Sr$_{2}$CaSb$_{2}$ (Ibam, orthorhombic) by r2SCAN+rVV10 => r2SCAN-BTE κ$_{l}$ ∥ a at 300 K 1.81 W/(m·K), lattice contribution to the thermal conductivity along b at 300 K (Boltzmann transport, r2SCAN meta-GGA) 1.54 W/(m·K), phonon thermal conductivity along the c axis at 300 K from r2SCAN Boltzmann transport calculations 2.22 W/(m·K), Λ$_{50}$ at 300 K (phonon BTE, r2SCAN) 13.0 nm, κ$_{L}$ (avg., isotopically pure, 300 K, r2SCAN-BTE) 1.87 W/(m·K), Γ$_{4ph}$/Γ$_{total}$ of heat-carrying phonons at 300 K (r2SCAN, BTE) 10.0 %
ordered Mg$_{0.5}$Zn$_{0.5}$Se (P$\bar{4}$m2, tetragonal), carriers: electrons by PBEsol, with the gap widened to HSE06's => high-frequency dielectric constant with the band gap corrected to the HSE06 value 5.0, static permittivity ε$_{s}$ (HSE06-corrected band gap) 7.8
Sr$_{3}$Al$_{2}$Ge$_{4}$ (001) surface (C2/m, monoclinic) by DFT (r2SCAN) => electron work function 3.71 eV
Mg$_{6}$SiO$_{8}$ (Fm$\bar{3}$m, cubic) by DFT (PBEsol) => net magnetic moment μ 0.00 μB/atom
Zr$_{5}$In$_{3}$C (P6$_{3}$/mcm, hexagonal) by DFT (r2SCAN) => crystal density 7.32 g/cm3, energy above the convex hull of competing phases 32 meV/atom, cohesive energy 5.36 eV atom⁻¹, D(E$_{F}$) 0.66 per eV per atom
Ti2ZnN (P63/mmc), (10-10) surface by DFT (r2SCAN) => electron work function 3.52 eV
Pd8AuTe2 (Pnma, no. 62), wavelength: 633, thickness: 10 by r2SCAN, from the optical spectrum => intraband plasma frequency 3.36 eV
Ca$_{2}$Bi$_{10}$O$_{17}$ (P1, triclinic) by r2SCAN+rVV10 => crystal density 8.38 g/cm3, energy above the convex hull of competing phases 38 meV/atom, cohesive energy 4.29 eV atom⁻¹
SnTe$_{2}$ (P$\bar{3}$m1, trigonal) by r2SCAN+rVV10 => volume 32.2 Å³/atom
Sr$_{2}$GaGeP (Cmc2$_{1}$, orthorhombic) by r2SCAN+rVV10 => G 31 GPa, Young's modulus (Y) 75 GPa
Gd2S3-type Sc$_{2}$O$_{3}$ (100) surface by DFT (r2SCAN) => ionization potential (IP) 6.90 eV
ilmenite-type ZnTiO$_{3}$ (R$\bar{3}$, rhombohedral) by r2SCAN, harmonic => lowest optical phonon frequency ω$_{opt}$(Γ) in r2SCAN (< 0 if imaginary) 138 cm-1, highest q = 0 phonon frequency from the analytic part of the r2SCAN dynamical matrix 705 cm-1, lowest phonon frequency at cell-doubling wave vectors from r2SCAN (negative values denote imaginary modes) 89 cm-1, r2SCAN most negative phonon frequency (0 if no imaginary modes) 0 cm-1, maximum phonon wavenumber at the r2SCAN level 766 cm-1, mean vibrational frequency from the r²SCAN functional 361 cm-1
LuAgSn (P$\bar{6}$2m, hexagonal) by DFT (r2SCAN) => volume 22.5 Å³/atom
B2 W$_{0.5}$Mo$_{0.5}$ by DFT (r2SCAN) => heat of formation -0.01 eV atom⁻¹
In$_{2}$AlP$_{3}$ (I$\bar{4}$m2, tetragonal) by hybrid DFT (HSE06) => theoretical smallest direct band-gap energy E$_{g}$,dir 2.12 eV, crystal density 4.06 g/cm3, energy above the convex hull of competing phases 16 meV/atom
gamma-Sb$_{2}$O$_{3}$ by r2SCAN with independent particles and HSE06's gap, at long wavelengths => zero-frequency birefringence at the independent-particle level 0.036, index of refraction n(λ → ∞) at the independent-particle level 2.27 [measured: Sb2O3 (valentinite): refractive index 2.35 (biaxial crystal); Sb2O3 (valentinite, Pccn): size of the birefringence 0.17 (single crystal)]
CrB-type YCo (Cmcm, orthorhombic) by DFT (r2SCAN) => G 31 GPa, Young's modulus (Y) 81 GPa
LiBC (P63/mmc) by DFT (r2SCAN) => crystal density 2.17 g/cm3, energy above the convex hull of competing phases -87 meV/atom, cohesive energy 5.58 eV atom⁻¹
BaGaBi$_{2}$ (Cmcm, orthorhombic) by DFT (r2SCAN) => theoretical electronic band gap 0.00 eV
Zr2GeTe (R3m) by G0W0 from r2SCAN => G0W0 electron lifetime at 2 eV 7.4 fs, hot-electron inelastic mean free path at 2 eV calculated with G0W0 2.2 nm, hot-electron inelastic mean free path at 5 eV calculated with G0W0 0.7 nm, G0W0 quasiparticle lifetime of holes 2 eV below the Fermi level 12.9 fs, G0W0 hole inelastic mean free path at 2 eV 3.7 nm
Ti$_{4}$Co$_{3}$ (R$\bar{3}$, rhombohedral) by DFT (r2SCAN) => net magnetic moment μ 0.53 μB/atom
Y3GaN2 (P63/mmc), (20-21) surface by DFT (r2SCAN) => specific surface energy 1.20 J/m²
PdSe (P42/mmc) by DFT (r2SCAN) => G 14 GPa, Young's modulus (Y) 39 GPa
La$_{4}$Pb$_{2}$O (I4/mmm, tetragonal) by DFT (r2SCAN) => compression modulus 60 GPa